First-principles data

Crystal; Symmetry; Case; Theory; Remark; Result
TlHSe; P-1; -; RPA@r²SCAN; -; E_form -0.1 eV/atom
ZrPdIn2; P4/mmm; -; r²SCAN+SOC; -; E_form -0.5 eV/atom
Ti2Ga3B; Imm2; -; r²SCAN+D3(BJ); -; calculated band gap 0.0 eV
MgCdSSe; P3m1; at 3 GPa; M06-SX; -; calculated band gap 2.4 eV
Ti₃VSi₂Ge₂; Pm, no. 6; -; SevenNet-0 (machine-learned potential); -; wavenumber of the lowest-lying optical phonon at the Brillouin zone centre (negative if imaginary) 101.5 1/cm
SrLuCuS3; Cmcm; -; PET-OMAD-S (machine-learned potential); -; wavenumber of the lowest-lying optical phonon at the Brillouin zone centre (negative if imaginary) 48.99 1/cm
ordered Ba₀.₅Ca₀.₅O; P6₃/mmc, no. 194; -; N12; -; average electron effective mass 0.73 m_e
Ag₃Pd; Pm3̄m, no. 221; -; RPA@r²SCAN; -; E_form -0.1 eV/atom
NiPtRuW; I4̄m2, no. 119; -; HSE06 hybrid DFT; -; calculated band gap 0.0 eV
CoZr₂Si₂; C2/m, no. 12; -1% uniaxial strain parallel to [100]; GAM; -; "DOS within ~0.2 eV of EF 0.659 states/eV per atom; E_strained − E_unstrained 1.390 meV per atom; uniaxial stress (+ tensile, − compressive) -2.738 GPa"
CsCl-type RuSi; Pm-3m; -; PBEsol+DMFT; -; "largest local d moment surviving at long times in the paramagnet 0.048 μ_B; max. instantaneous d moment 1.398 μ_B; m*/m_band 1.051"
PbAg₂I₄; C2/m, no. 12; -; rev-vdW-DF2; -; calculated band gap 2.1 eV
SnPtTe₃S; P3m1, no. 156; -; r²SCAN+rVV10; -; average volume per atom 26 Å³ per atom
Pd₂SiGe₂; Cm, no. 8; -; r2SCAN meta-GGA; -; E_form -0.2 eV/atom
La2Pd2PSbO2; P4mm; -; DFT (PBEsol); without LO-TO splitting; highest-frequency Γ mode without LO–TO splitting 381 1/cm
MoCs₂O₂S₂; C2/c, no. 15; (001) in-plane biaxial strain of -3.6%, no out-of-plane cell relaxation; r²SCAN+D3(BJ); -; "E_strained − E_unstrained 12.39 meV per atom; mean biaxial stress (tension positive) -2.209 GPa"
ordered Ta₃ZnGa₀.₅Al₁.₅; C2, no. 5; -; SevenNet-0 (machine-learned potential); -; incompressibility 148 GPa
GaHg₂AgTe₄; I4̄2m, no. 121; -; mBJ; -; calculated Eg^dir 0.549 eV
NaScSSe; R3m, no. 160; -; LAK; -; average electron effective mass 0.99 m_e
Bi₃SbTe₆; Cm, no. 8; -; r²SCAN+rVV10; -; calculated band gap 0.4 eV
InGaS2; I4/mcm; -; HSE06 hybrid DFT; doubtful: it includes the strain energy of another functional's geometry; E_form -0.7 eV/atom
KCuCdS2; Cmme; -; HSE06 hybrid DFT; -; "density 3.660 g/cc; ⟨dNN⟩ 2.467 angstrom; length of lattice vector a 6.690 angstrom; lattice parameter b 13.92 angstrom; length of lattice vector c 5.441 angstrom; average distance between K and its 18 nearest neighbours 3.886 angstrom"
InYS₂; P6₃/mmc, no. 194; -; HSE06 hybrid DFT; -; "density 4.320 g/cc; ⟨dNN⟩ 2.863 angstrom; length of lattice vector a 3.973 angstrom; length of lattice vector c 15.06 angstrom; average of the 6 shortest interatomic distances from the Y site 2.744 angstrom"
MoPbF₆; R3̄, no. 148; -; vdW-DF; doubtful: it relaxed to a cell whose proportions differ from the given one's by over 8%; "DOS within ~0.2 eV of EF 0.687 states/eV per atom; spin polarization near EF 100 %; largest local magnetic moment (spin contribution) 1.591 μ_B"